Calculations on the Ru(Ge) defect in rutile GeO2 (charge 0, spin 1, about D2h symmetry, nucleus: Ge with 6 O at 1.86 to 1.92 Å, 2.91 Å from the atom with the most spin, mean of 2 alike) with r²SCAN on HSE06 geometries yield a nuclear quadrupole coupling constant CQ of ⁷³Ge of -21.7 MHz and a ∫(ρ↑ − ρ↓) dV over the atom's Voronoi cell of -0.003 electrons.

Calculations on rock salt GaN with Li on 4.17% of the cation sites and Si on 8.33% of the cation sites (stress-free, one quasi-random Ga42Si4Li2N48 cell) with r²SCAN (remark: not checked against measurements) yield a lattice parameter a of 4.200 angstrom.

With optB88-vdW//rev-vdW-DF2, we obtain for AlCl3* dissociating to AlCl2* + Cl* on Al/Ni-terminated NiAl(110) at 1.2 iPr-amd/nm² (1.64 nm² cell, iPr-amd: N,N'-diisopropylacetamidinate) (remark: the same calculation in rev-vdW-DF2 missed its lab check on clean surfaces' barriers; the barrier may be too high, as the path starts above the reactants' lowest state) an activation energy from the adsorbed reactant of 0.42 eV and an Ea,app (from the gas-phase reactant) of -1.19 eV.

Calculations on the band of the rock of CH3 bonded to N (mixed with the bend of CH bonded to two C and Hf; antisymmetric N-C stretch of CH3 bonded to N; the 2nd highest in wavenumber of 3 such; 8 modes per cell) at the reacting site after the step HfCp(NMe2)3 → Hf(C5H5)(NMe2)2* + NMe2* on bare Si(100), with buckled dimers (p(2×2)) (1.2 nm² cell) with rev-vdW-DF2 (remark: not checked against measurements; the product may have lower forms) yield an infrared intensity per cell for polarization perpendicular to the surface of 1.9 km/mol.

Calculations on the Si(C)–H(i) pair in 4H-CSi (k-type C site, M = 1 μB (q = 0), M = 0 μB (q = -1), metastable structure at q = 0) with HSE06 (remark: one charge is never the lowest (negative U)) yield a configuration-coordinate difference ΔQ between the q = 0 and q = -1 equilibrium geometries of 0.80 amu^½ Å and a largest atom displacement on changing charge state, 0/-1 of 0.09 angstrom.

With r²SCAN+rVV10, we obtain for a surface In atom (bonded to 3 As, and to O of the adsorbate; 0.5 Å below the adsorbate-free surface's top heavy atom) beside intact adsorbed O2 on bare In0.5Ga0.5As(110) surface (coverage 0.69 × 10¹⁴ cm⁻²) (remark: the alloy is an ordered stand-in; a bond of the surface opens) a length of the shortest indium–arsenic bond of 2.61 angstrom, a longest In–As bond of 2.68 angstrom and a d(In–O_ads) of 2.39 angstrom.

Calculations on the Si(C) defect in CHf (Fm-3m) with optB86b-vdW on r²SCAN geometries (remark: not checked against measurements) yield a heat of solution of silicon (references: bulk Si, diamond-phase carbon) of 3.16 eV.

With RPBE on rescaled r²SCAN geometries, we obtain for a free-standing 0.73 nm thick (100) film of PtAl (P213) (6 atomic layers, both faces Al/Pt-terminated and cut 0.92 Å above the next Al/Pt layer, with 4.2 H atoms/nm² adsorbed in an ordered layer on the top face, 300 K, current along the less conductive in-plane <100> axis) (remark: not checked against measurements) a Sharvin conductance per unit width with EF shifted by -0.2 eV of 3.26 G₀/nm, a Sharvin conductance per unit width with EF shifted by -0.1 eV of 2.94 G₀/nm, a Sharvin conductance per unit width with EF shifted by +0.1 eV of 4.33 G₀/nm and a Sharvin conductance per unit width with EF shifted by +0.2 eV of 4.79 G₀/nm.